The band of the symmetric Si-C stretch of CH3 bonded to Si (one mode per cell) at the reacting site before the step O-SiMe3* + TiCl4 → O-TiCl3* + SiMe3Cl (earlier: SiMe3(NMe2) binds at O-H and loses NMe2 as HNMe2) on hydroxylated α-Al2O3(0001) (15.3 bridging OH/nm²) (1.4 nm² cell) was studied in rev-vdW-DF2 (remark: not checked against measurements), where its out-of-plane IR intensity per cell equals 16 km/mol.